Simulation summary

formula & symmetry & system & theory & remark & result \\
\hline
the gas-phase reaction Sb(NiPr2)3 → Sb(NHiPr)(NiPr2)2 + propene & - & - & ωB97M-V//PBE0-D3(BJ) & not checked against measurements & single-step enthalpy barrier at 298 K 265.5 kJ mol⁻¹; activation Gibbs energy ΔG‡ at 298 K and 1 bar for a single step 268 kJ mol⁻¹; activation Gibbs energy ΔG‡ at 500 K and 1 bar for a single step 269 kJ mol⁻¹; activation Gibbs energy ΔG‡ at 700 K and 1 bar for a single step 270 kJ mol⁻¹ \\
SiMe3(OH) adsorbed on α-cristobalite SiO2(101) with 2.4 OSiMe3 and 2.4 OH per nm² & - & adsorbed as the whole molecule, 0.61 per square nanometre & ωB97M-V//r²SCAN+rVV10 & not checked against measurements; distant slab atoms move, so it may depend on the cell's size; one of several forms of this termination & adsorption energy E$_{ads}$ (negative = exothermic) -0.78 eV \\
amorphous In-Zn mixed oxide with a molar In-to-Zn ratio of 1:1 & - & O atom (neighbours Zn at 2.01 Å (which has 4 O), Zn at 2.05 Å (4 O), In at 2.18 Å (6 O), In at 2.19 Å (6 O)), no defects, quench #1, broadening = 1 eV, energy calibrated to expt. ZnO peak & r²SCAN with a full core hole & not checked against measurements; a learned potential made the glass & O K-edge absorption cross section at the 1st of 2 peaks 0.94 Mb; σ$_{peak}$ (O K-edge, 2nd of 2 peaks) 1.03 Mb \\
the gas-phase reaction Ru(PhEt)(cod) → Ru(cod) + PhEt & - & PhEt: ethylbenzene, cod: 1,5-cyclooctadiene & a collision-limit estimate on PBE0-D3(BJ) & not checked against measurements & upper-limit estimate of log10(k$_{∞}$ / s⁻¹) at T = 200 °C -6.6; upper-limit estimate of log10(k$_{∞}$ / s⁻¹) at T = 300 °C -1.9; upper-limit estimate of log10(k$_{∞}$ / s⁻¹) at T = 400 °C 1.4 \\
loss of one H atom from adsorbed CHC to the Ru(0001) surface, leaving C2* and H* & - & - & harmonic transition-state theory on RPBE//rev-vdW-DF2 & - & log10 of the rate constant of the forward reaction in s⁻¹ at 200 °C 0.0; log10 of the rate constant of the forward reaction in s⁻¹ at 300 °C 2.4; log10 of the rate constant of the forward reaction in s⁻¹ at 400 °C 4.0; base-10 logarithm of the per-site reverse rate constant in s⁻¹ at 300 °C and unit coverages 6.3 \\
a-Al$_{2}$O$_{3}$ (7.2 OH/nm²) & - & reaction O-H* + MoO2Cl2 → O-MoO2Cl* + HCl at a full inhibitor layer of ethanol (bound by EtOH + OH* → C2H5O* + H2O; 5.4 per nm²), in-plane cell area 1.11 nm², pressure of the gas 10 Pa & transition-state theory on HSE06-D3(BJ)//r²SCAN+rVV10 & not checked against measurements; one patch of a glass that a learned potential made; the slab has a lower form; with estimated vibrations & log10 of the site-normalised net rate (s⁻¹) at 250 °C, parallel reactions not considered 2.5; log10 of the site-normalised net rate (s⁻¹) at 400 °C, parallel reactions not considered 1.7; log10 of the site-normalised net rate (s⁻¹) at 550 °C, parallel reactions not considered 1.2 \\
an isolated pair of neutral Ar and Tc atoms & - & lowest electronic state found, classical scattering by the repulsive part of the potential, by centre-of-mass energy & scalar-relativistic ωB97M-V & not checked against measurements & momentum-transport cross section for collisions at 100 eV 3.98 Å²; momentum-transport cross section for collisions at 300 eV 2.42 Å²; momentum-transport cross section for collisions at 1000 eV 1.27 Å²; momentum-transport cross section for collisions at 3000 eV 0.613 Å² \\
4H-SiC & P63mc & Pd on C's site, 4H polytype, hexagonal (h) C site, charge +2, no free-carrier scattering, 1e20 defects/cm³, averaged over directions & PBEsol (partly with r²SCAN force constants) + T-matrix and Boltzmann transport & the same calculation in r2SCAN missed its lab check on dopants that give free carriers; the defect's scattering is probably a little low; from a small supercell, whose images affect the defect strongly & κ$_{lat}$(200 K) 191 W/mK; κ$_{lat}$(400 K) 122 W/mK; κ$_{lat}$(600 K) 89.8 W/mK \\